formula; space group; functional; volume [Å³/atom]
SnPuRbS3; P2_1/m, monoclinic; r2SCAN+rVV10; 30.8
Ca5Ba4; I4/mmm, tetragonal; DFT (r2SCAN); 52.3
CsCmTe2; P63/mmc; r2SCAN+rVV10; 40.1
TaGa5La3O14; P321, trigonal; DFT (r2SCAN); 13.4